Calculated properties

r²SCAN on r²SCAN+rVV10 geometries gives one N2 molecule in non-crystalline Ga$_2$O$_3$ (guest in the most stable position of one cell, its centre 2.56 Å from the nearest atom of the empty glass, nearest guest–host pair N–O at 2.57 Å) (remark: not checked against measurements; a learned potential made the glass) an incorporation energy E$_{inc}$ (free-gas reference, negative means bound) of 0.53 eV.

optB86b-vdW on r²SCAN geometries gives Si$_{Hf}$ in HfB$_2$ (P6/mmm) (element-rich limits at μ$_i$ = μ$_i$(pure element) or where a vacancy formation energy reaches zero, other compounds neglected) (remark: not checked against measurements; may not be converged with the cell's size) a heat of solution of bulk silicon at the Hf-rich limit of 6.15 eV and a heat of solution of bulk silicon at the B-rich limit of 3.03 eV.

r2SCAN predicts that Cd$_{Sc}$ in ScAl (Pm$\bar{3}$m) (element-rich limits at μ$_i$ = μ$_i$(pure element) or where a vacancy formation energy reaches zero, other compounds neglected) (remark: not checked against measurements) has a heat of solution of bulk cadmium at the Sc-rich limit of 1.30 eV and a heat of solution of bulk cadmium at the Al-rich limit of 0.31 eV.

r2SCAN predicts that N$_{i}$ in Ni$_2$Al$_3$ (P$\bar{3}$m1) (stablest site, N surrounded by 4 Al atoms, host Ni shifted off lattice sites, N reservoir: N$_2$ gas) (remark: not checked against measurements; the lowest interstitial has a host atom off its site, which may take a high barrier to reach; in the undisturbed crystal it would dissolve less, bind to vacancies more strongly and perhaps move faster) has a heat of solution without zero-point correction of 0.66 eV and an E$_{sol}$ (with ZPE) of 0.67 eV.

RPBE on r²SCAN geometries predicts that tantalum interstitial in amorphous Ru$_{46}$W$_{28}$N$_{26}$ (relaxation started from the biggest holes in the network, averaged over sites) (remark: not checked against measurements; a learned potential made the glass; the glass settled further at some sites) has an E$_{sol}$ (ref. bulk Ta) of -0.66 eV.

optB86b-vdW on r²SCAN geometries predicts that Fe on Ta's site in TiTaN2 (I41/amd) (an ordered alloy) (remark: not checked against measurements) has a dissolution energy of Fe with elemental bulk Fe and Ta as reference states of 2.08 eV.

optB86b-vdW on r²SCAN geometries predicts that Ta$_{Si}$ in TiSi$_2$ (Cmcm) (lowest of the nonequivalent sites, elemental-reference or zero-vacancy-energy bounds for the rich limits, equilibrium with other compounds disregarded) (remark: not checked against measurements) has a heat of solution of bulk tantalum at the Ti-rich limit of 0.37 eV and a heat of solution of bulk tantalum at the Si-rich limit of 1.22 eV.

r2SCAN gives Nb on Mo's site in Mo2C (Pbcn) (rich limits set by the pure elements or spontaneous vacancies, ignoring other compounds) (remark: not checked against measurements) a heat of solution of bulk niobium at the Mo-rich limit of -0.80 eV and a heat of solution of bulk niobium at the C-rich limit of -1.05 eV.

PBEsol on r²SCAN geometries gives lanthanum interstitial in amorphous Ru$_{46}$W$_{28}$N$_{26}$ (relaxation started from the biggest holes in the network, averaged over sites) (remark: not checked against measurements; a learned potential made the glass; an estimate, as the glass settled further at some sites) an E$_{sol}$ (ref. bulk La) of -2.02 eV.

r²SCAN+rVV10 on rescaled r²SCAN geometries predicts that Ar$_{i}$ in TiAlN$_2$ (I4$_1$/amd) (most stable site, Ar takes a site of N and pushes that atom out, Ar next to 3 Al and 5 N and 3 Ti, host N displaced off the lattice sites, Ar taken from Ar gas) (remark: not checked against measurements; the small cell strains the interstitial, raising its energy) has a heat of solution without zero-point correction of 14.15 eV and an impurity solution energy after r2SCAN zero-point correction of 14.20 eV.

RPBE on r²SCAN geometries gives Hf$_{W}$ in W (Im$\bar{3}$m) (remark: not checked against measurements) a solution energy of Hf relative to bulk Hf of -0.10 eV.

DD-PBE0 on r²SCAN geometries gives an extra Sn atom in amorphous SiOCN with 11% H (charge +1, Fermi level at mid-gap, mean over cells' lowest sites) (remark: not checked against measurements; the glass is a bond-switching model) a formation energy with μ_Sn set to the energy of an isolated Sn atom of -0.90 eV.

RPBE on rescaled r²SCAN geometries predicts that S$_{i}$ in WC (P$\bar{6}$m2) (lowest-energy site, S referenced to gas-phase S$_2$) (remark: not checked against measurements) has a heat of solution without zero-point correction of 5.44 eV and an impurity solution energy after r2SCAN zero-point correction of 5.51 eV.

r2SCAN gives molybdenum interstitial in amorphous ZrSiO$_4$ (+2 charge state, Fermi level at the middle of the gap, averaged over supercells using the most stable site in each) (remark: not checked against measurements; a learned potential made the glass) an E$_{sol}$ (ref. bulk Mo) of 1.20 eV and a formation energy with μ_Mo set to the energy of an isolated Mo atom of -4.41 eV.

RPBE on r²SCAN geometries predicts that In$_{i}$ in TiSi (Pnma) (remark: not checked against measurements; it pushes an atom of Si off its site) has a solution energy of In relative to bulk In of 5.68 eV.

PBEsol on r²SCAN geometries predicts that Cd$_{Al}$ in AuAl$_2$ (Fm$\bar{3}$m) (remark: not checked against measurements) has a dissolution energy of Cd with elemental bulk Cd and Al as reference states of 0.73 eV.

PBE0-D3(BJ) on r²SCAN+rVV10 geometries predicts that one NO molecule in organosilicate glass (SiCOH) with one methyl group to each Si (modelled as Si22C22O33H66) (at one cell's lowest site, centred 2.64 Å from the nearest atom of the undisturbed glass, closest contact N to H 2.49 Å) (remark: not checked against measurements; the glass is a bond-switching model; the search can miss sites where the gas takes an electron or reacts) has an incorporation energy E$_{inc}$ (free-gas reference, negative means bound) of -0.21 eV.

optB86b-vdW on r²SCAN geometries gives Na$_{V}$ in V$_2$N (P$\bar{3}$1m) (remark: not checked against measurements) a dissolution energy of Na with elemental bulk Na and V as reference states of 3.48 eV.

optB86b-vdW on r²SCAN geometries predicts that Bi$_{N}$ in WN (Pm$\bar{3}$m) (element-rich limits at μ$_i$ = μ$_i$(pure element) or where a vacancy formation energy reaches zero, other compounds neglected) (remark: not checked against measurements) has a heat of solution of bulk bismuth at the W-rich limit of 8.35 eV and a heat of solution of bulk bismuth at the N-rich limit of 9.43 eV.

optB86b-vdW on r²SCAN geometries predicts that Al$_{i}$ in IrSi (Pnma) (remark: not checked against measurements) has a solution energy of Al relative to bulk Al of 1.16 eV.

optB86b-vdW on r²SCAN geometries gives interstitial Sb in TaB2 (P6/mmm) (remark: not checked against measurements) a solution energy of Sb relative to bulk Sb of 13.94 eV.

optB86b-vdW on r²SCAN geometries predicts that Re$_{Si}$ in Pd$_2$Si (P$\bar{6}$2m) (lowest of the nonequivalent sites, elemental-reference or zero-vacancy-energy bounds for the rich limits, equilibrium with other compounds disregarded) (remark: not checked against measurements) has a heat of solution of bulk rhenium at the Pd-rich limit of 2.30 eV and a heat of solution of bulk rhenium at the Si-rich limit of 4.32 eV.

PBE0-D3(BJ) on r²SCAN+rVV10 geometries predicts that one Ne atom in non-crystalline SnO$_2$ (guest in the most stable position of one cell, its centre 1.88 Å from the nearest atom of the empty glass, nearest guest–host pair Ne–O at 2.38 Å) (remark: not checked against measurements; a learned potential made the glass) has an incorporation energy E$_{inc}$ (free-gas reference, negative means bound) of 0.86 eV.

r2SCAN gives one P atom captured by the Co monovacancy in CoSi (P2$_1$3) (6 Co and 4 Si around P, one Si hop giving V_Si + Si_Co, vacancy E$_f$ included, relative to P in P2(g) and removed Co in its elemental phase) (remark: not checked against measurements) a heat of solution without zero-point correction of 2.83 eV and an E$_{sol}$ (with ZPE) of 2.87 eV.